When the band of the Si-H stretch of SiH3 bonded to O (the higher in wavenumber of 2 such; 2 modes per cell) at the reacting site before the step O-SiH3* + H2O → O-SiH2(OH)* + H2 (earlier: SiH3(NiPr2) binds at O-H and loses NiPr2 as HNiPr2) on α-cristobalite SiO2(101) with 4.9 single silanols per nm² (1.6 nm² cell) is calculated with rev-vdW-DF2 (remark: such values missed their lab check in r2SCAN+rVV10), the intensity-weighted mean harmonic frequency is 2178 1/cm.
We ran r²SCAN+rVV10 on the band of the rock of NH2 bonded to Si (7 modes per cell) at the reacting site before the step N-H* + MoCl5 → N-MoCl4* + HCl on β-Si3N4(0001) covered with NH2 (6.0 nm⁻²) and NH (6.0 nm⁻²) (1.5 nm² cell) (remark: such values missed their lab check in r2SCAN+rVV10) and found that its intensity-weighted mean harmonic frequency is 865 1/cm and its harmonic frequency ω of the deuterated analog (D for H) is 667 1/cm.
We ran r²SCAN+rVV10 on the band of the antisymmetric Si-H stretch of SiH2 bonded to Ge and Si (one mode per cell) at the reacting site before the step SiH2* → SiH* + H* (bridging neighbouring atoms of two dimers in one row (Si and Ge)) on otherwise pristine 2×1-reconstructed silicon (001) surface (2.4 nm² cell) and found that its harmonic vibrational frequency is 2179 1/cm, its ν_anh (Morse estimate) is 2098 1/cm and its harmonic frequency ω of the deuterated analog (D for H) is 1575 1/cm.
We ran r²SCAN+rVV10 on the band of the bend of OH bonded to Ge and Hf (the lower in wavenumber of 2 such; one mode per cell) at the reacting site after the step O-H* + HfCl4 → O-HfCl3* + HCl on Ge(100)-(2×1), with one OH and one H on each dimer, and every OH on the same side of the row (1.3 nm² cell) (remark: the product may have lower forms) and found that its harmonic vibrational frequency is 575 1/cm and its harmonic frequency ω of the deuterated analog (D for H) is 433 1/cm.
When the band of the scissor of NH2 bonded to Al (the higher in wavenumber of 2 such; 2 modes per cell) on AlN(0001) surface with 75% of the surface Al sites terminated by NH2 and 25% by NH3 (1.0 nm² cell) is calculated with PBEsol (remark: the slab has an unscreened polarization field), the intensity-weighted mean harmonic frequency is 1519 1/cm.
When O_i in alpha-aluminum(III) oxide in R-3c, No. 167 (charge +1, C1 symmetry, local vibrational mode: the only one, mainly a stretch of O-O) is calculated with HSE06 at r²SCAN's lattice (remark: its lab check passed, but had no case like this), the harmonic frequency is 1226 1/cm.
We ran PBEsol on the band of the antisymmetric Mo-O stretch of O bonded to Mo and Ru (one mode per cell) at the reacting site after the step MoO2Cl2 → MoO2Cl* + Cl* on bare Ru(0001) (1.0 nm² cell) (remark: such values missed their lab check in r2SCAN+rVV10; the product may have lower forms) and found that its harmonic vibrational frequency is 745 1/cm.
When the In_Hf–N_O complex in monoclinic hafnium(IV) oxide in P21/c, No. 14 (charge +1, at a 3-fold site of O, C1 symmetry, local vibrational mode: the only one, mainly a stretch of O-N) is calculated with PBEsol at r²SCAN's lattice (remark: its lab check passed, but had no case like this), the harmonic frequency is 979 1/cm.
We ran RPBE at r²SCAN's lattice on the N_C–H_i complex in 4H-carborundum (4H polytype, charge 0, Cs symmetry, local vibrational mode: the 3rd highest of 4) and found that its harmonic frequency is 1292 1/cm.
We ran HSE06 at r²SCAN's lattice on the Fe_Ga–H_i complex in gallium mononitride (GaN) (charge 0, Cs symmetry, local vibrational mode: the 3rd highest of 4, a bend or wag of H across its bond to N) and found that its harmonic frequency is 853 1/cm.